Calculated properties

am-HfO<sub>2</sub> with a surface OH concentration of 6.7 per nm², surface Hf atom (bonded to 6 O, and to F of the adsorbate; 3.1 Å below the adsorbate-free surface's top heavy atom) beside intact adsorbed XeF2, at a coverage of 0.84/nm² by r2SCAN ΔSCF on r2SCAN+rVV10 geometries (remark: its lab check passed, but had no case like this; one small patch, and a learned potential made the glass; its calibration, in a metal, may not carry over; at best metastable, as a reacted form is lower; less sure for a transition metal in a compound) -> binding energy E<sub>b</sub> of the hafnium 4f7/2 level with respect to the vacuum level of the surface without adsorbates (calibrated to one measured line) 20.95 eV